Calculated properties

Y4C2SbP (space group P-6m2) / r2SCAN+rVV10 / formation energy -0.92 eV per atom
MgCdGe2P3As (space group P1) / r2SCAN / formation energy -0.28 eV per atom
AuSb (space group No. 139) / r2SCAN / formation energy 0.00 eV per atom
PbSn<sub>4</sub>GeSi<sub>2</sub> (space group No. 82) / GAM / formation energy 0.20 eV per atom
Hf3S (space group R-3c) / MS1 / formation energy -0.60 eV per atom
Sr3Al2O6 (space group I4/mmm) / r2SCAN / formation energy -3.17 eV per atom [experiment: Sr3Al2O6 (Pa-3): formation enthalpy = -844.79 kcal/mol, or -3.3303 eV/atom (298 K)]
Ni<sub>2</sub>HfSi<sub>3</sub> (space group No. 115) / SevenNet-l3i5 (machine-learned potential) / formation energy -0.54 eV per atom
ZrNb2C2 (space group R-3m) / PBEsol / formation energy -0.71 eV per atom
Cs2Ga2SeTe3 (space group C2) / SevenNet-l3i5 (machine-learned potential) / formation energy -0.77 eV per atom
Zn<sub>2</sub>Ba<sub>2</sub>AsSbF<sub>2</sub> (space group No. 99) / LDA (remark: doubtful: it includes the strain energy of another functional's geometry) / formation energy -1.90 eV per atom
SnPdCa (space group No. 129) / SevenNet-l3i5 (machine-learned potential) / formation energy -0.76 eV per atom
NaCd2AlS4 (space group I-42m) / LDA (remark: doubtful: it includes the strain energy of another functional's geometry) / formation energy -0.97 eV per atom
CuAgHgSiTe4 (space group I-4) / r2SCAN / formation energy -0.14 eV per atom
ZnMgS<sub>2</sub> (space group No. 160) / r2SCAN / formation energy -1.30 eV per atom
Au<sub>3</sub>Zr<sub>2</sub>Al (space group No. 123) / PBEsol / formation energy -0.54 eV per atom
Au<sub>2</sub>LaBaAs<sub>2</sub> (space group No. 164) / mBEEF (remark: doubtful: it includes the strain energy of another functional's geometry) / formation energy -1.15 eV per atom